Computed values

According to LDA, CdAgCuSiSe₂Te₂ in P1 has an enthalpy of mixing ΔH_mix from the C2 end members Cu₂CdSiSe₂Te₂ and Ag₂CdSiSe₂Te₂ of -0.365 meV per atom.